DFT results

Crystal; Space group; System; Theory; Index of refraction at λ = 589 nm (HSE06, if hν is below the direct bandgap); Birefringence Δn at 589 nm from the HSE06 band structure (for a photon energy below the direct gap)
PbSb2O6; P-31m; wavelength: 589; HSE06 with independent particles, at 589 nm; 1.99; 0.000
LiScO2; I41/amd; wavelength: 589; HSE06 with independent particles, at 589 nm; 1.90; 0.011